- the aqueous cleavage of the Si-N bond of Si(NH2)2(OH)-NHSiH3 (a cluster model of silicon nitride) by acid hydrolysis with H3O⁺, 4 further explicit waters, etchant at 1 mol/L, associative path: PBE0-D3(BJ)/SMD//B3LYP-D4 (remark: this method missed its lab check) Gibbs energy of the fourth intermediate relative to the separated reactants (adduct, 25 °C) -31.5 kJ/mol, Gibbs energy of the fifth transition state relative to the separated reactants (3 H transfers, 25 °C) -11.4 kJ/mol, Gibbs energy of the fifth intermediate relative to the separated reactants (adduct, 25 °C) -71.0 kJ/mol, Gibbs energy of the sixth transition state relative to the separated reactants (Si-N breaks, 25 °C) -42.9 kJ/mol, Gibbs energy of the product complex relative to the separated reactants (25 °C) -107.5 kJ/mol